Computed values

Compound & Space group & System & Method & Cell volume per atom [Å3/atom] \\
\hline
sigma-Ta2Al & P42/mnm & at 5 GPa & PET-OMAD-S (machine-learned potential) & 16.2 \\